Crystal & Symmetry & Case & Theory & Substitution energy [eV] \\
\hline
Pd3PtTe8 & No. 12 & Br_Te center (site 2 of 3), substitution level 1/24 & r²SCAN & -0.06 \\